r²SCAN+rVV10 predicts that a vacuum-separated ZrO2 (011) slab containing 8 cation planes and constructed from the non-centrosymmetric orthorhombic structure (space group Pca2_1) (polar axis along c, 2 O per surface replaced by 2 F each, per 38 Å² cell) (remark: not checked against measurements; it may have no barrier to the lower form; only metastable) has a mean bond length of F bound to 1 cation (at the polarization's negative face) of 1.88 Å, a mean Bader charge of F bound to 1 cation (at the polarization's negative face) of -0.65 e, a mean bond length of F bound to 2 cations (at the polarization's negative face) of 2.15 Å, a mean Bader charge of F bound to 2 cations (at the polarization's negative face) of -0.77 e, a mean bond length of O bound to 3 cations (at the polarization's negative face) of 2.08 Å and a mean Bader charge of O bound to 3 cations (at the polarization's negative face) of -1.28 e.